[DFT (r2SCAN)] SnCu2Ag [P-6m2, no. 187], -1.6% biaxial strain parallel to (0001): lattice constant a = 4.051 Å, lattice constant c = 4.912 Å, density = 8.410 g/cm³, mean distance to the nearest neighbour = 2.546 Å, shortest distance from Cu to its first shell of neighbours = 2.450 Å, longest distance from Cu to its first shell of neighbours = 2.643 Å
[DFT-PBEsol] ZnCoCs6Cl10 [I-42m, no. 121], at 1.5 gigapascals: lattice constant a = 8.830 Å, lattice constant c = 14.02 Å, density = 3.877 g/cm³, mean distance to the nearest neighbour = 2.728 Å, shortest distance from Cs to its first shell of neighbours = 3.291 Å, longest distance from Cs to its first shell of neighbours = 3.626 Å
[DFT-PBEsol] Nb2TaK3O9 [Cmmm, no. 65], uniaxially strained by +0.5% along [010]: lattice constant a = 5.627 Å, lattice constant b = 17.00 Å, lattice constant c = 3.986 Å, density = 5.470 g/cm³, mean distance to the nearest neighbour = 2.158 Å, shortest distance from Nb to its first shell of neighbours = 1.993 Å
[DFT (r2SCAN)] Cu2S [Pn-3m, no. 224]: lattice constant a = 4.908 Å, density = 4.470 g/cm³, mean distance to the nearest neighbour = 2.125 Å, shortest distance from S to its first shell of neighbours = 2.125 Å, longest distance from S to its first shell of neighbours = 2.125 Å [experimental value: Cu2S (rhombic, P21/c): density = 5.6 g/cm³ (288 to 298 K)]
[DFT-PBE] Sn3Ge4Te7 [C2/m, no. 12]: lattice constant a = 19.01 Å, lattice constant b = 4.355 Å, lattice constant c = 10.72 Å, density = 6.221 g/cm³, mean distance to the nearest neighbour = 3.027 Å, β of the conventional cell = 112.1 °
[DFT-PBEsol] GaInLi2 [P6_3/mmc, no. 194], at 2 gigapascals: lattice constant a = 4.471 Å, lattice constant c = 8.564 Å, density = 4.444 g/cm³, mean distance to the nearest neighbour = 2.714 Å, mean distance from the Ga site to its 3 nearest neighbours = 2.582 Å
[DFT-PBEsol] NiPtCoMn [Pmmm, no. 47], -1.5% biaxial strain parallel to (100): lattice constant a = 3.640 Å, lattice constant b = 3.562 Å, lattice constant c = 3.624 Å, density = 12.99 g/cm³, mean distance to the nearest neighbour = 2.541 Å, shortest distance from Pt to its first shell of neighbours = 2.541 Å
[DFT-PBE] InHf2C MAX phase: lattice constant a = 3.327 Å, lattice constant c = 14.89 Å, density = 11.26 g/cm³, mean distance to the nearest neighbour = 2.495 Å, shortest distance from Hf to its first shell of neighbours = 2.275 Å, longest distance from Hf to its first shell of neighbours = 2.275 Å [experimental value: a = 3.3, c = 14.73 Å (MAX phase), density = 11.57 g/cm³ (theoretical density from lattice parameters)]
[r2SCAN+D3(BJ)] GaInSe2 [R3m, no. 160], at 4 gigapascals: lattice constant a = 3.791 Å, lattice constant c = 23.43 Å, density = 5.849 g/cm³, mean distance to the nearest neighbour = 2.513 Å, shortest distance from Se to its first shell of neighbours = 2.453 Å, longest distance from Se to its first shell of neighbours = 2.582 Å
[DFT-PBE] Ca2ZrSnO6 [P4/mmm]: lattice constant a = 4.104 Å, lattice constant c = 8.140 Å, density = 4.676 g/cm³, mean distance to the nearest neighbour = 2.201 Å, shortest distance from Sn to its first shell of neighbours = 2.011 Å, longest distance from Sn to its first shell of neighbours = 2.052 Å
[DFT-PBEsol] Ti2SrBaO6 [Amm2, no. 38]: lattice constant a = 7.856 Å, lattice constant b = 5.594 Å, lattice constant c = 5.606 Å, density = 5.617 g/cm³, mean distance to the nearest neighbour = 2.068 Å
[DFT-PBE] InLiSeTe [I2_12_12_1, no. 24], +0.75% biaxial strain parallel to (001): lattice constant a = 6.234 Å, lattice constant b = 6.426 Å, lattice constant c = 12.19 Å, density = 4.464 g/cm³, mean distance to the nearest neighbour = 2.662 Å, shortest distance from Li to its first shell of neighbours = 2.605 Å